| Formula | System | Method | Remark | lg(k/s⁻¹) for the reaction starting from the adsorbed state, 250 °C |
|---|---|---|---|---|
| methylated amorphous SiO2 (a model of SiOCH), with 2.8 Si-CH3 and 1.4 OH per nm² | reaction BuNH2 → C4H10N* + H* (by N-H scission, opening one of the surface's Si-O bonds; BuNH2 = butylamine), 1.45 nm² cell, gas at 10 Pa | transition-state theory on ωB97M-V//r²SCAN+rVV10 | r2SCAN+rVV10 missed its lab check on sticking probabilities; a lower path may exist; one patch of a glass that a learned potential made; the slab may have a lower form; with estimated vibrations | -3.2 |
| amorphous HfO2 with 6.7 OH/nm² | reaction O-H* + Ru(dmbd)(CO)3 → O-Ru(CO)3(dmbd·H)* (Ru(dmbd)(CO)3 = tricarbonyl(2,3-dimethylbutadiene)ruthenium), 1.19 nm² cell, gas at 10 Pa | transition-state theory on HSE06-D3(BJ)//r²SCAN+rVV10 | r2SCAN+rVV10 missed its lab check on sticking probabilities; a lower path may exist; one patch of a glass that a learned potential made; with estimated vibrations | -4.4 |
| hydroxylated monoclinic ZrO2(-111), with 4.5 bridging OH per nm², carrying the product of O-H* + MoO2Cl2 → O-MoO2Cl* + HCl | reaction MoO2Cl* + H2 → MoHOCl(OH)*, 1.33 nm² cell, gas at 10 Pa | transition-state theory on ωB97M-V//r²SCAN+rVV10 | not checked against measurements; the precursor's own reaction is doubtful; with estimated vibrations | -6.2 |
| amorphous Al2O3 with 7.2 OH per nm² | reaction O-H* + Mo(MeCp)(CO)2(NO) → O-Mo(CO)2(NO)* + MeCpH (Mo(MeCp)(CO)2(NO) = dicarbonyl(methylcyclopentadienyl)(nitrosyl)molybdenum) at a full inhibitor layer of (dimethylamino)trimethylsilane (bound by SiMe3(NMe2) + H* → SiC3H9* + C2H7N; 2.7 per nm²), less one molecule per cell,, 1.11 nm² cell, gas at 10 Pa | transition-state theory on ωB97M-V//r²SCAN+rVV10 | not checked against measurements; an unconfirmed saddle; one patch of a glass that a learned potential made; the slab has a lower form; with estimated vibrations | -6.7 |
| amorphous Si3N4 with 4.3 NH2 and 4.3 NH per nm² | reaction Ru(dmbd)(CO)3 → Ru(dmbd)(CO)2* + CO (Ru(dmbd)(CO)3 = tricarbonyl(2,3-dimethylbutadiene)ruthenium) at a full inhibitor layer of acetylacetone (enol) (bound by Hacac + NH2* → C5H7O2* + NH3; 3.4 per nm²), less one molecule per cell,, 1.16 nm² cell, gas at 10 Pa | transition-state theory on rev-vdW-DF2//r²SCAN+rVV10 | not checked against measurements; a higher saddle may lie on the way; a spectator ligand has slipped on or left its metal; from a constrained structure, not a true saddle; its edge-sharing tetrahedra may be unusually reactive; one patch of a glass that a learned potential made; the constraint may raise the top; the slab has a lower form; the true top may be higher; with estimated vibrations | -22.8 |
| clean Cu(111) | reaction AlEt3 → AlEt2* + Et* (AlEt3 = triethylaluminium), 0.88 nm² cell, gas at 10 Pa | transition-state theory on optB88-vdW//r²SCAN+rVV10 | r2SCAN+rVV10 missed its lab check on sticking probabilities; crowded by its periodic images | 10.8 |
| clean TiN (100) facet | reaction Ru(EtCp)(dmpd) → Ru(EtCp)* + dmpd* (Ru(EtCp)(dmpd) = (2,4-dimethylpentadienyl)(ethylcyclopentadienyl)ruthenium) at a full inhibitor layer of acetylacetone (enol) (bound by Hacac → C5H7O2* + ½ H2; 3.4 per nm²), 1.78 nm² cell, gas at 10 Pa | transition-state theory on rev-vdW-DF2//r²SCAN+rVV10 | not checked against measurements; a surface atom is drawn up, over an unknown barrier; from a constrained structure, not a true saddle; its electronic state is in doubt; with estimated vibrations | -55.5 |
| clean Ru(0001) | reaction [C2H5O]* + HfCp(NMe2)3 → NMe2* + [C2H5O]Hf(C5H5)(NMe2)2 (HfCp(NMe2)3 = (cyclopentadienyl)tris(dimethylamido)hafnium) at a full inhibitor layer of ethanol (bound by EtOH → C2H5O* + ½ H2; 5.7 per nm²), 1.57 nm² cell, gas at 10 Pa | transition-state theory on optB88-vdW//r²SCAN+rVV10 | not checked against measurements; a lower path may exist; an inhibitor lifts off the surface, over an unknown barrier; from a constrained structure, not a true saddle; with estimated vibrations | -6.7 |
| bare W(110) | reaction [C2H3O2]* + Hf(OtBu)4 → OtBu* + [C2H3O2]Hf(OtBu)3* (Hf(OtBu)4 = tetrakis(tert-butoxo)hafnium) at a full inhibitor layer of acetic acid (bound by AcOH → C2H3O2* + ½ H2; 7.4 per nm²), 1.48 nm² cell, gas at 10 Pa | transition-state theory on rev-vdW-DF2//r²SCAN+rVV10 | not checked against measurements; a surface atom is drawn up, over an unknown barrier; from a constrained structure, not a true saddle; with estimated vibrations | -70.9 |
| amorphous Ta2O5 with 4.7 OH/nm² | reaction O-H* + RuCpEt(CO)2 → O-RuEt(CO)2* + CpH (RuCpEt(CO)2 = dicarbonyl(cyclopentadienyl)(ethyl)ruthenium), 1.27 nm² cell, gas at 10 Pa | transition-state theory on ωB97M-V//r²SCAN+rVV10 | r2SCAN+rVV10 missed its lab check on sticking probabilities; one patch of a glass that a learned potential made; the slab has a lower form; with estimated vibrations | -4.0 |
| H-passivated Si(100)-2×1 with each dimer atom bonded to one H | reaction butanal → C4H8O(H)* (in which the surface's Si-H bond parts, with what it took from the surface in brackets), 1.18 nm² cell, gas at 10 Pa | transition-state theory on ωB97M-V//r²SCAN+rVV10 | r2SCAN+rVV10 missed its lab check on sticking probabilities; with estimated vibrations | -1.6 |
| clean Mo(110) | reaction Mo(NtBu)2(NMe2)2 → Mo(NtBu)(NMe2)2* + NtBu* (Mo(NtBu)2(NMe2)2 = bis(tert-butylimido)bis(dimethylamido)molybdenum) at a full inhibitor layer of butanal (bound by butanal → C4H7O* + ½ H2; 5.9 per nm²), 1.54 nm² cell, gas at 10 Pa | transition-state theory on optB88-vdW//r²SCAN+rVV10 | not checked against measurements; a structure isn't fully relaxed; a surface atom is drawn up, over an unknown barrier; from a constrained structure, not a true saddle; its electronic state is in doubt; the inhibitors move aside, over an unknown barrier; with estimated vibrations | -46.6 |